First-principles data

NpFe₂Si₂ (space group #139) (+4.5% biaxial strain in the (001) plane) was studied in DFT (PBEsol), where its average nearest-neighbor distance ⟨dNN⟩ equals 2.443 angstrom and its strain perpendicular to the (001) plane equals -3.150 %.
UNi₂P₂ (space group #139) (+2.25% uniaxial strain along [110], other dimensions held) was studied in DFT (PBEsol), where its average nearest-neighbor distance ⟨dNN⟩ equals 2.387 angstrom, its shortest bond length from P to its first coordination sphere equals 2.263 angstrom and its longest P–X distance (X = first-shell neighbor) equals 2.394 angstrom.
Within DFT (r2SCAN), Y₆Ir₃CoNi₂Zn₃ (space group #44) (-2.25% uniaxial strain along [001], other dimensions held) is found to have an average nearest-neighbor distance ⟨dNN⟩ of 2.608 angstrom, a shortest bond length from Y to its first coordination sphere of 2.811 angstrom and a longest Y–X distance (X = first-shell neighbor) of 3.529 angstrom.
TaSn₂S₆ (space group #148) (+1.5% shear strain between [11-20] and [0001]) was studied in r²SCAN+rVV10, where its average nearest-neighbor distance ⟨dNN⟩ equals 2.497 angstrom, its shortest bond length from Ta to its first coordination sphere equals 2.469 angstrom and its longest Ta–X distance (X = first-shell neighbor) equals 2.471 angstrom.
MgSc₃Ru₆Ni₂ (space group #160) (on the lattice of YSc3Ru6Ni2) was studied in DFT (r2SCAN), where its average nearest-neighbor distance ⟨dNN⟩ equals 2.705 angstrom and its average Mg-site bond length (16 nearest neighbors) equals 3.037 angstrom.
Within DFT (r2SCAN), Zr₅Si₂C₃ (space group #166) (on the lattice of Zr5Ga2C3) is found to have an average nearest-neighbor distance ⟨dNN⟩ of 2.442 angstrom and an average Si-site bond length (12 nearest neighbors) of 3.140 angstrom.
Within DFT (r2SCAN), Pt₅Zn₃ (space group #65) (+2% uniaxial strain along [001], other dimensions held) is found to have an average nearest-neighbor distance ⟨dNN⟩ of 2.681 angstrom, a shortest bond length from Pt to its first coordination sphere of 2.627 angstrom and a longest Pt–X distance (X = first-shell neighbor) of 2.862 angstrom.
Sc₄Te₃S₄ (space group #12) (on the lattice of Y4Te3S4) was studied in hybrid DFT (HSE06), where its average nearest-neighbor distance ⟨dNN⟩ equals 2.670 angstrom and its average Sc-site bond length (7 nearest neighbors) equals 2.936 angstrom.